Task: estimate the HSE06+D3(BJ) result for V_O near the interface of amorphous Al$_2$O$_3$ deposited on monolayer WSe$_2$ (z = 4.9 Å into a-Al$_2$O$_3$ (z = 0 at interface 2), bonding neighbors: 3 Al) (remark: one site in one model; shallow levels aren't counted; a lower structure may be missing).
Answer: stable charge with the Fermi level at the VBM of monolayer WSe2 2 e and stable charge with the Fermi level at the CBM of monolayer WSe2 0.00 e